## orthorhombic magnesium mercury sulfide (MgHg<sub>2</sub>S<sub>3</sub>) in Cmc2<sub>1</sub>
r²SCAN results
calculated lowest direct band-gap energy E<sub>dir</sub>: 1.148 eV

## tetragonal Pd-Au-Bi compound Pd<sub>4</sub>Au<sub>4</sub>Bi(100) surface in I4/mmm, 8.7 Å film
PBEsol results
calculated band-gap energy: 0.00 eV

## monoclinic potassium nickel trichloride in C2/m
LDA results
calculated band-gap energy: 0.00 eV

## rhombohedral scandium bismuth oxide (Sc<sub>6</sub>BiO<sub>12</sub>) in R-3
r²SCAN+D3(BJ)-ATM results
density of states N(E) averaged over approximately E<sub>F</sub> ± 0.4 eV: 0.572 states/eV per atom

## orthorhombic Sc-Hf-Zr compound ScHfZr<sub>2</sub> in Pnma
PBEsol results
E<sub>f</sub>: -0.02 eV per atom

## cubic Sc-Ga compound Sc<sub>3</sub>Ga in Pm-3m, Si replacing Ga, 12.5% Si
vdW-DF3-opt1 results
density of states N(E) averaged over approximately E<sub>F</sub> ± 0.4 eV: 1.343 states/eV per atom

## Zr5InPb3 in P63/mcm, Ga substituting for In, 1 in 4
r²SCAN results
lattice parameter along the a axis: 8.879 Å
unit-cell parameter c: 5.999 Å
average distance from the dopant site to its 8 nearest neighbors: 2.838 Å
ΔV/V (per-atom volumes): -0.838 %

## rhombohedral nickel selenide (Ni<sub>2</sub>Se<sub>3</sub>) in R-3
PBEsol+SOC results
calculated band-gap energy: 0.00 eV

## monoclinic Na<sub>4</sub>AlGa<sub>3</sub>P<sub>4</sub>H<sub>4</sub> in Cm
PBEsol results
hole effective mass (harmonic mean over directions): 0.339 m₀
ΔE<sub>mix</sub> vs. P63mc NaAlPH and P63mc NaGaPH: 0.915 meV atom⁻¹

## orthorhombic scandium silver tin sulfide (ScAgSnS<sub>4</sub>) in Imma, neutral Ag monovacancy, 28-atom cell, from the pure elements
PBEsol results
defect formation enthalpy ΔH<sub>f</sub>: 1.25 eV

## tetragonal Ti<sub>4</sub>Pt<sub>4</sub>GeSi<sub>3</sub> in I-42m, Sb replacing Si (site 2 of 2), 1 in 6
r²SCAN results
lattice parameter along the a axis: 5.932 Å
unit-cell parameter c: 11.87 Å
average distance from the dopant site to its 4 nearest neighbors: 2.651 Å
ΔV/V (per-atom volumes): 2.316 %

## tetragonal GeC<sub>3</sub> in P-4m2
r²SCAN results
theoretical density: 5.241 g/cm^3
mean nearest-neighbour (NN) spacing: 1.724 Å
average distance between C and its 4 nearest neighbours: 1.744 Å
average distance between Ge and its 4 nearest neighbours: 1.901 Å